Calculated properties

Within harmonic transition-state theory on r2SCAN+rVV10//rev-vdW-DF2, the reaction Sc(N(CH3)2)* + H* → Sc* + HN(CH3)2* on Al/Sc-terminated Al3Sc(111) (remark: the same calculation in rev-vdW-DF2 missed its lab check on barriers; the saddle is only one stage's, and another may be higher; DFT didn't follow the whole path) is found to have a log10 of the forward rate constant in site⁻¹ s⁻¹ at 200 °C and unit coverages of -0.1, a log10 of the forward rate constant in site⁻¹ s⁻¹ at 300 °C and unit coverages of 2.4, a log10 of the forward rate constant in site⁻¹ s⁻¹ at 400 °C and unit coverages of 4.2 and a base-10 logarithm of the per-site reverse rate constant in s⁻¹ at 300 °C and unit coverages of 13.1.